Simulation summary

Q: What does DFT (r2SCAN) give for nickel interstitial migration in TaTiN₂ (space group I4₁/amd, no. 141) (ordered alloy) (remark: not checked against measurements)?
A: The migration barrier (along [100]) is 0.90 eV, the migration barrier (in all three dimensions) is 0.96 eV and the solution energy at the highest saddle (against bulk Ni) is 6.44 eV.

Task: estimate the DFT (PBEsol) result for diffusion of the Si vacancy along the Σ11 (113)[1-10] symmetric tilt grain boundary in fluorite NiSi2 (remark: not checked against measurements).
Answer: migration barrier (along [1-10]) 0.49 eV, migration barrier (along [33-2]) 1.85 eV, migration barrier in the easiest direction minus the bulk's -0.75 eV and migration barrier in the easiest direction minus the bulk's, plus the segregation energy -1.22 eV

Q: What does RPBE give for the Ru vacancy on hcp Ru(10-11) (ideal cut, lowest-energy termination) (remark: the same calculation in r2SCAN missed its lab check on pure metals' adatoms)?
A: The migration barrier (along [010]) is 1.00 eV, the activation energy of diffusion, formation plus migration (along [010]) is 2.13 eV, the migration barrier (across [010]) is 1.31 eV and the activation energy of diffusion, formation plus migration (across [010]) is 2.45 eV.

Q: What does DFT (r2SCAN) give for Al-Mo divacancy in Al8Mo3 (space group C2/m) (cell with β = 101°) (remark: this method missed its lab check on diffusion in compounds; a lower path may exist; uses lower magnetic states in which it wasn't relaxed)?
A: The migration barrier (along b) is 3.26 eV, the activation energy of diffusion, formation plus migration (along b, stoichiometric crystal at 300 °C) is 6.39 eV, the migration barrier counted from the lowest metastable state on its path (along b) is 2.81 eV, the migration barrier (along c) is 3.78 eV, the activation energy of diffusion, formation plus migration (along c, stoichiometric crystal at 300 °C) is 6.91 eV and the migration barrier counted from the lowest metastable state on its path (along c) is 3.42 eV.

Task: estimate the RPBE result for a single Rh adatom on the Al-terminated surface of the CsCl-type RhAl(100) slab (bulk-terminated, minimum-surface-energy termination) (remark: the same calculation in r2SCAN missed its lab check on pure metals' adatoms; uses lower magnetic states in which it wasn't relaxed; this ideal face wouldn't be stable in equilibrium).
Answer: migration barrier 0.97 eV

Task: estimate the DFT (r2SCAN) result for Ni SIA migration along the Σ5(310)[001] STGB in NiAl (CsCl prototype) (remark: not checked against measurements).
Answer: migration barrier (along [001]) 1.31 eV

Q: What does RPBE give for vacancy-assisted diffusion of substitutional copper on platinum sites in Pt (path: the lowest for long-range travel)?
A: The migration barrier is 1.17 eV.

Q: What does RPBE give for the scandium vacancy on the aluminum/scandium-terminated (211) face of L1_2-ordered Al₃Sc (bulk-terminated, minimum-surface-energy termination) (remark: the same calculation in r2SCAN missed its lab check on pure metals' adatoms)?
A: The migration barrier (along [01-1]) is 1.93 eV, the activation energy of diffusion, formation plus migration (along [01-1], stoichiometric crystal at 300 °C) is 2.48 eV and the migration barrier counted from the lowest metastable state on its path (along [01-1]) is 1.22 eV.

Task: estimate the DFT (PBEsol) result for boron interstitial migration in 4H-SiC (space group P6₃mc, no. 186) (path: the lowest for long-range travel within one plane, charge +3) (remark: not checked against measurements).
Answer: migration barrier 1.38 eV

Task: estimate the RPBE result for a vacancy on the aluminum sublattice in Al₃Pd₂ (space group P3̄m1, no. 164) (remark: the same calculation in r2SCAN missed its lab check on diffusion in compounds).
Answer: migration barrier (in the basal plane) 0.98 eV, activation energy of diffusion, formation plus migration (in the basal plane, stoichiometric crystal at 300 °C) 2.67 eV, migration barrier (along c) 1.03 eV and activation energy of diffusion, formation plus migration (along c, stoichiometric crystal at 300 °C) 2.72 eV

Task: estimate the DFT (r2SCAN) result for Pt migration by the interstitial mechanism in TiSi2 (space group Fddd) (axes a < b < c) (remark: not checked against measurements).
Answer: migration barrier (in all three dimensions) 1.32 eV and solution energy at the highest saddle (against bulk Pt) 2.66 eV

Q: What does DFT (r2SCAN) give for titanium diffusing by the vacancy mechanism in MoSi₂ (space group I4/mmm, no. 139) (substituting for Mo, as a complex with a vacant Mo site) (remark: not checked against measurements; a structure wasn't relaxed in its final electronic state; an upper bound; activation energies built on it missed their lab check)?
A: The migration barrier (within the (001) plane) is 6.20 eV, the upper bound on the migration barrier (in all three dimensions) is 8.80 eV and the top of the highest hop in which the guest moves (above the lowest guest-vacancy pair) is 4.54 eV.